First-principles data

We ran rev-vdW-DF2 on HfTiRhAu3 (P4mm) (1 + 1 superlattice) and found that its electronic DOS in a window of about ±0.4 eV centered on the Fermi energy is 0.634 states/eV per atom.
When Sn4Ir4MgLi (#11) (2 + 2 superlattice) is calculated with r²SCAN, the electronic DOS in a window of about ±0.4 eV centered on the Fermi energy is 0.381 states/eV per atom.
We ran HSE on HfCaSb2 (#166) and found that its electronic DOS in a window of about ±0.4 eV centered on the Fermi energy is 0.157 states/eV per atom.
When D0a Ni3Ta is calculated with LAK, the electronic DOS in a window of about ±0.4 eV centered on the Fermi energy is 0.583 states/eV per atom.
We ran SCAN on InNi2Cu2Y (#44) (1 + 1 superlattice) and found that its electronic DOS in a window of about ±0.4 eV centered on the Fermi energy is 0.598 states/eV per atom.
When MnFe (Cmcm) is calculated with vdW-DF2, the electronic DOS in a window of about ±0.4 eV centered on the Fermi energy is 1.395 states/eV per atom.
When Ga4Co6FeMn (#65) (1 + 1 superlattice) is calculated with WC, the electronic DOS in a window of about ±0.4 eV centered on the Fermi energy is 0.623 states/eV per atom, the spin polarization near E_F is 18.40 % and the largest on-site spin moment is 3.011 Bohr magnetons.
We ran HISS on Ni2Cu2RhTi (#44) (1 + 1 superlattice) (remark: doubtful: the average over energy may be far from the value at the Fermi level itself, and can even change the other way) and found that its electronic DOS in a window of about ±0.4 eV centered on the Fermi energy is 0.443 states/eV per atom.
When Lu2NAs (R-3m) is calculated with OFR2, the electronic DOS in a window of about ±0.4 eV centered on the Fermi energy is 0.167 states/eV per atom.
When ordered Hf0.5Ti0.5Pd3 (#123) (2 + 2 superlattice) is calculated with HSE, the electronic DOS in a window of about ±0.4 eV centered on the Fermi energy is 0.420 states/eV per atom.
We ran PBEsol+SOC on CaSi2 (I41/amd) and found that its electronic DOS in a window of about ±0.4 eV centered on the Fermi energy is 0.278 states/eV per atom.
We ran HSE on Ta2WAl (P4/mmm) and found that its electronic DOS in a window of about ±0.4 eV centered on the Fermi energy is 0.404 states/eV per atom, its G_VRH is 99.66 GPa, its Young's modulus E in the Hill approximation is 258.4 GPa, its C11 is 299.2 GPa, its C12 is 178.5 GPa and its C13 is 148.4 GPa.
We ran r²SCAN on GeSnC (#109) and found that its electronic DOS in a window of about ±0.4 eV centered on the Fermi energy is 0.328 states/eV per atom.
When CoNiGa2 (P4/mmm) (3 + 3 superlattice) is calculated with WC, the electronic DOS in a window of about ±0.4 eV centered on the Fermi energy is 0.527 states/eV per atom, the spin polarization near E_F is 3.82 % and the largest on-site spin moment is 0.306 Bohr magnetons.
We ran GGA-PBEsol on B2 RhHf and found that its electronic DOS in a window of about ±0.4 eV centered on the Fermi energy is 0.927 states/eV per atom.
We ran rVV10 on FeZr3Hf3Se2 (#157) (2 + 2 superlattice) and found that its electronic DOS in a window of about ±0.4 eV centered on the Fermi energy is 0.743 states/eV per atom.
When ordered TaAs0.5P0.5 (#44) (3 + 3 superlattice) is calculated with GGA-PBEsol, the electronic DOS in a window of about ±0.4 eV centered on the Fermi energy is 0.198 states/eV per atom.
We ran r2SCAN+rVV10 on Sc4Mn4Si3Ge (Pm) and found that its electronic DOS in a window of about ±0.4 eV centered on the Fermi energy is 0.701 states/eV per atom, its spin polarization near E_F is -25.45 % and its largest on-site spin moment is 3.708 Bohr magnetons.
We ran GGA-PBEsol on AgCO3 (#167) and found that its electronic DOS in a window of about ±0.4 eV centered on the Fermi energy is 0.489 states/eV per atom.
When TaNbZn4Tl2 (P4/mmm) (1 + 1 superlattice) is calculated with revTPSS, the electronic DOS in a window of about ±0.4 eV centered on the Fermi energy is 0.311 states/eV per atom.
When HfZrNi2Si4 (P4mm) is calculated with r2SCAN+rVV10, the electronic DOS in a window of about ±0.4 eV centered on the Fermi energy is 0.584 states/eV per atom.
We ran r²SCAN on Co4AlNb (#216) (1 + 1 superlattice) and found that its electronic DOS in a window of about ±0.4 eV centered on the Fermi energy is 1.178 states/eV per atom.
When ZrSrAs2 (#194) is calculated with rSCAN, the electronic DOS in a window of about ±0.4 eV centered on the Fermi energy is 0.167 states/eV per atom.
When BaLaLuO2 (P4/mmm) (1 + 1 superlattice) is calculated with r²SCAN, the electronic DOS in a window of about ±0.4 eV centered on the Fermi energy is 0.656 states/eV per atom.
When Cu2SnSTe2 (Imm2) is calculated with DFT-LDA, the electronic DOS in a window of about ±0.4 eV centered on the Fermi energy is 0.285 states/eV per atom.
When Pt4V (#87) is calculated with GGA-PBEsol, the electronic DOS in a window of about ±0.4 eV centered on the Fermi energy is 1.136 states/eV per atom.
When Co2Mn (#227) is calculated with AM05, the electronic DOS in a window of about ±0.4 eV centered on the Fermi energy is 1.057 states/eV per atom, the spin polarization near E_F is -53.22 % and the largest on-site spin moment is 3.443 Bohr magnetons.
When B2 IrAl (Pm-3m) is calculated with HSE, the electronic DOS in a window of about ±0.4 eV centered on the Fermi energy is 0.207 states/eV per atom.
We ran BEEF-vdW on Fe3MnZr2Hf2 (#123) (4 + 4 superlattice) (remark: doubtful: the average over energy may be far from the value at the Fermi level itself, and can even change the other way) and found that its electronic DOS in a window of about ±0.4 eV centered on the Fermi energy is 0.689 states/eV per atom.
We ran revTPSS on ordered IrSn0.5Ge0.5 (#187) (1 + 1 superlattice) and found that its electronic DOS in a window of about ±0.4 eV centered on the Fermi energy is 0.355 states/eV per atom.
When MoCrP2 (#164) (3 + 3 superlattice) is calculated with r2SCAN+rVV10, the electronic DOS in a window of about ±0.4 eV centered on the Fermi energy is 0.509 states/eV per atom.
When Ba2Ag4Zn2SiGe (Pmn21) (2 + 2 superlattice) is calculated with r2SCAN+SOC, the electronic DOS in a window of about ±0.4 eV centered on the Fermi energy is 0.332 states/eV per atom.